crystal & symmetry & case & functional & remark & isotropic ²⁷Al hyperfine coupling a [MHz] & axial ²⁷Al hyperfine coupling b (A∥ = a + 2b) [MHz] \\
\hline
wurtzite aluminum nitride & P6$_3$mc & hafnium at the aluminum position paired with magnesium at the aluminum position (HfAl–MgAl), charge -1, spin 1/2, about Cs symmetry, nucleus: Al with 4 N at 1.87 to 1.90 Å, 5.27 Å from the atom with the most spin & r²SCAN on HSE06 geometries & rough, as it's sensitive to the k-mesh; the isotropic part lacks core polarization & 22.4 & 1.06 \\